With DFT (PBEsol), we obtain for Sc5RuAu4 (space group P4/mmm) a formation energy per atom of -0.8 eV per atom.

Calculations on B3N2As (space group R32) (-2.25% biaxial strain in the (0001) plane) with rVV10 yield a V/N of 13 A^3/atom.

With DFT (PBEsol), we obtain for Ba3Ge2Si2 (space group Immm) (at 6 GPa) an average DOS within approximately ±0.2 eV of the Fermi level of 0.538 states/eV per atom.

Calculations on AlGa$_{4}$NP$_{4}$ (space group R3m) (-3% (0001) biaxial strain) with HSE06 hybrid DFT yield a V/N of 17 A^3/atom.

Calculations on Co$_{2}$Pd$_{2}$Pt (space group I4mm) with EAM (force field) yield a V/N of 13 A^3/atom.

Calculations on LiSbO$_{2}$ (space group P4/nmm) with HSE06 hybrid DFT yield a theoretical VBM–CBM gap of 1.7 eV.

Calculations on Cu$_{2}$Pd$_{2}$In$_{3}$Sn (space group Pmm2) with DFT (PBEsol) yield a formation energy per atom of -0.2 eV per atom.

Calculations on Ti$_{3}$MoRu$_{3}$Co (space group P4mm) with MS-B86bl yield an average DOS within approximately ±0.2 eV of the Fermi level of 0.418 states/eV per atom, a spin polarisation near the Fermi level of 17.07 % and a max. atomic spin moment m$_{s}$ of 1.655 μB.

Calculations on WP (space group P6$_{3}$/mmc) with r2SCAN meta-GGA yield a theoretical VBM–CBM gap of 0.0 eV. When WP (B31, Pnma) is measured, the band gap is 0 eV (a metal, no gap).

Calculations on LiAuH2 (space group R-3m) with SevenNet-0 (machine-learned potential) yield a V/N of 10 A^3/atom.

With PET-OMat-S (machine-learned potential), we obtain for Ag$_{3}$BrI$_{2}$ (space group Imm2) a formation energy per atom of -0.4 eV per atom.

Calculations on Zr$_{2}$Ta$_{3}$Cr (space group R-3m) (-1.2% [1-100] uniaxial strain) with DFT (PBEsol) yield a theoretical VBM–CBM gap of 0.0 eV.